Computed values

compound, symmetry, method, unscreened free-carrier plasma energy ħω_p [eV], lowest principal unscreened plasma frequency [eV], energy of the lowest plasmon mode [eV], −ε′/ε″ (633 nm), fraction of incident sunlight absorbed by an opaque specimen [%], daylight transmission at 10 nm thickness [%]
Sr2IrPt3Ge4, P-4m2, r2SCAN, 4.21, 1.70, 14.55, 0.45, 39, 32